DFT results

gas-phase negative ion formation via e⁻ + S(O)H2 → S(O)H + H⁻ by PBE0-D3(BJ)//ωB97X-D3(BJ) (remark: not checked against measurements) => 0 K thermochemical threshold energy 1.71 eV
the gas-phase reaction ZnF2 + H2O → ZnF(OH) + HF by PBE0-D3(BJ) => absolute value of the TS imaginary frequency 464 cm^-1, O-H distance of the breaking bond at the TS 1.248 Å, Zn-F distance of the breaking bond at the TS 2.065 Å, d(F-H) of the forming bond in the transition state 1.119 Å, d(Zn-O) of the forming bond in the transition state 1.880 Å
CH3 adsorbate on the N/Ti-terminated TiN(100) facet by detailed balance with unit sticking on r2SCAN+rVV10//rev-vdW-DF2 (remark: the same calculation in rev-vdW-DF2 missed its lab check on binding energies) => lg(k_des/s⁻¹) at T = 200 °C -3.3, lg(k_des/s⁻¹) at T = 300 °C -0.1, lg(k_des/s⁻¹) at T = 400 °C 2.2
cyclo[C(CHC)CHCHCHCH]_ad → CHCHCHC(CH)CHC_ad on the (111) surface of Rh by RPBE//rev-vdW-DF2 (remark: not checked against measurements) => ΔE of reaction with adsorbates at infinite separation 0.67 eV
α-quartz SiO2 (P3221), Fe on Si's site, charge +1, spin 3/2, about C2 symmetry, nucleus: Si with 4 O at 1.60 to 1.69 Å, 3.13 Å from the atom with the most spin, mean of 2 alike by PBEsol on HSE06 geometries => net spin within the atom's Voronoi cell 0.011 electrons
wurtzite-structure AlN containing 25 at.% calcium and 25 at.% zirconium relative to total cations, stress-free, one quasi-random Al24Ca12Zr12N48 cell by r2SCAN (remark: the same calculation in r2SCAN+rVV10 missed its lab check) => piezoelectric coupling coefficient k_t^2 25.9 %
SnIrY (Pnma, #62), r2SCAN structure, axes b < a < c by PBEsol + Boltzmann transport with a constant mean free path (remark: the same calculation in r2SCAN missed its lab check; so anisotropic that a polycrystal's value can lie far from the mean) => Hall carrier density at 295 K from the absolute value of the average Hall coefficient 11.8 ×10²² cm⁻³, Hall mobility μ_H at 295 K per nanometer of mean free path 0.310 cm²/(V s)
low-density amorphous structure of InGaZnO4 at 5.24 grams per cubic centimetre, O atom (bonded to 1 In and 3 Zn; to 3 Zn without the defect; 3.25 Å from the defect) at interstitial H (charge -1; as a hydroxyl; nearest metals Zn at 2.4 Å, Ga at 2.6 Å, In at 2.6 Å, In at 2.7 Å and Ga at 2.9 Å) by HSE06 on r2SCAN geometries (remark: such values missed their lab check; a learned potential made the glass; metals trap two of the electrons, and in HSE06 such forms are almost never as stable as charge +1) => ¹⁷O C_Q 1.16 MHz
titanium trialuminide (I4/mmm, #139), point defect Li_Al, the lowest of the inequivalent sites by RPBE on r2SCAN geometries (remark: not checked against measurements) => heat of solution of lithium (references: bulk Li and bulk Al) 1.06 eV
wet-etch step in which aqueous HF2⁻ cleaves the Ge-H bond of the Ge cluster model GeH(GeH3)2-H, 3 further explicit waters, etchant at 1 mol/L, direct path with no adduct by ωB97M-V/SMD//B3LYP-D4 (remark: this method missed its lab check; ωB97M-V's barriers for Ge and SiGe are far above those from measured etch rates) => effective activation Gibbs energy at 25 °C (maximum rise above the lowest preceding minimum, reactants included) 133.4 kJ/mol, log10 of the reaction rate per bond in 1/s from the Eyring equation at 25 °C with 1 M etchant -10.6, base-10 logarithm of the second-order rate constant per bond in L/(mol·s) from the Eyring equation at 25 °C and infinite dilution -10.6
ruthenium (P63/mmc, #194), Sc on Ru's site at the coherent twin boundary on (10-12) by r2SCAN => net Bader charge on Sc at the tighter of the fault-plane sites 1.43 e, first-neighbour distance of Sc at the tighter site in the fault plane 2.574 Å, net atomic charge of Sc from Bader analysis, far from the fault 1.50 e, Sc nearest-neighbour distance far from the fault plane 2.7 Å, relaxation volume far from the fault 4.8 Å^3
gaseous HfF3, name: hafnium trifluoride by B2GP-PLYP-D3(BJ)//ωB97X-D3(BJ) (remark: not checked against measurements) => vertical ionization energy 8.38 eV, adiabatic ionization energy (AIE) 8.05 eV, vertical electron affinity (VEA) 1.23 eV, EA_ad 1.23 eV, vertical electron detachment energy of the anion 1.31 eV
clean (10-10)-oriented AlN surface, C atom (bonded to 2 H, C and S) of intact adsorbed EtSH, coverage 1.08 per nm² by HSE06 ΔSCF on r2SCAN+rVV10 geometries (remark: its lab check passed, but had no case like this; at best metastable, as a reacted form is lower) => C 1s binding energy (referenced to the vacuum level of the adsorbate-free surface, calibrated to one measured line) 291.09 eV
H⁺ fragment ion production via e⁻ + RhHCl2 → RhCl2 + H⁺ + 2e⁻ in the gas phase by r2SCAN-D4//ωB97X-D3(BJ) (remark: not checked against measurements; a ground state's spin is unsure) => 0 K thermochemical threshold energy 16.17 eV
anion dissociation (CuCl2⁻ → CuCl + Cl⁻, gas phase) by ωB97M-V//ωB97X-D3(BJ) (remark: not checked against measurements; the double hybrid and the other functionals disagree) => ΔE_diss(0 K) 3.15 eV
Si–O cleavage by HF at SiF2-O in the SiF2O(SiH2O)2 ring (strained-SiO2 cluster model, aqueous), 3 further explicit waters, etchant at 1 mol/L, associative path by ωB97M-V/SMD//B3LYP-D4 (remark: this method missed its lab check) => Gibbs energy change ΔG for forming the prereaction complex from the separated reactants at 25 °C 20.4 kJ/mol, G(TS1) − ΣG(isolated reactants) at 25 °C (Si–F bond formation and 2 H transfers) 40.8 kJ/mol, free energy of the adduct intermediate relative to the isolated reactants at 25 °C 26.0 kJ/mol, free energy of the second transition state (Si–O bond breaking and hydrogen transfer) with respect to the isolated reactants at 25 °C 34.7 kJ/mol, ΔG_PC relative to isolated reactants (T = 25 °C) 10.8 kJ/mol
tetragonal BTO (P4mm, #99), point defect Ga_Ti by r2SCAN with HSE06 band edges + a polaron self-interaction correction (remark: the perfect host is probably unstable at 0 K; a charge may not be stable; the host's gap is unsure; the carriers probably lie mostly on the host's atoms; this method missed its lab check) => (0/-1) CTL above the VBM 0.37 eV, (0/-1) CTL below the CBM 2.94 eV
In3S4 (Fd-3m, #227), r2SCAN structure by r2SCAN + Boltzmann transport with a constant mean free path (remark: this method missed its lab check) => ordinary low-field Hall coefficient R_H at 295 K (negative for electrons) -8.96 ×10⁻¹⁰ m³/C
unsupported 5-cation-layer ZrO2 (100) slab cleaved from the centrosymmetric orthorhombic Pbcn phase, indexed on a 5.0 × 5.6 × 5.2 Å cell, bare by PBEsol on r2SCAN+rVV10 geometries (remark: not checked against measurements; the Pbcn crystal isn't quite a minimum; it may have no barrier to the lower form; only metastable) => E_surf (mean of both faces) 1.8 J/m², E_rel (reference: bulk monoclinic P21/c) 813.0 meV per cation, abs. face-to-face vacuum-level offset 0.00 eV
Sc in place of Hf at the 180° domain wall on (100) in polar orthorhombic (Pca21) HfO2, with the tetragonal pattern kept and the polar layers in register, charge -1, defect at (0, 0, 0) of the non-polar parent's cell, one defect per 51 Å² of wall, wall moving with oxygen staying in its cation tetrahedron by r2SCAN on r2SCAN+rVV10 geometries (remark: not checked against measurements; depends on the cell's width) => pristine-wall migration barrier for the same area of wall 0.321 eV
ZrSi (Cmcm), Zr-Si divacancy by r2SCAN (remark: not checked against measurements; a lower path may exist) => ΔV_m (b axis) 4.6 Å^3, effective attempt frequency ν* from the Vineyard formula, b direction 16 THz, magnitude of the imaginary frequency at the saddle point along b 2.0 THz
atomic O adsorbed on 4H-SiC(0001), with one OH on each top Si atom, coverage 1.02 per nm² by rev-vdW-DF2//r2SCAN+rVV10 (remark: not checked against measurements; an idealized termination; at best metastable, as a reacted form is lower in r2SCAN+rVV10) => binding energy to the surface (negative if bound) -0.91 eV, adsorption energy per half O2 molecule consumed, free O2 as reference 2.17 eV
CH3CHCH2 on δ-Ni2Si(100), Ni-terminated, in the b < a < c axis setting by rev-vdW-DF2 => ΔZPVE on adsorption 0.05 eV, net atoms-in-molecules (AIM) charge of the adsorbate -0.07 e, ΔΦ upon adsorption (1 adsorbate per 1.05 nm²) -0.44 eV, harmonic ν_max of the adsorbate 3109 cm^-1
Si dangling bond (backed by two Si and one O) near the interface of SiO2 on Si(001) under 1.5% biaxial tension, 0.8 Å into the Si from interface 2 by HSE06 (remark: one site in one model; this method failed its lab check) => vertical (Franck–Condon) transition level from charge state +1 to 0, above E_V of Si 0.75 eV, Franck-Condon relaxation energy in charge state 0 after the vertical transition from +1 0.30 eV, vertical (Franck–Condon) transition level from charge state 0 to +1, above E_V of Si -0.04 eV, Franck-Condon relaxation energy in charge state +1 after the vertical transition from 0 0.49 eV, mass-weighted atomic displacement on charge capture or emission, ΔQ (+1/0) 2.8 amu^½ Å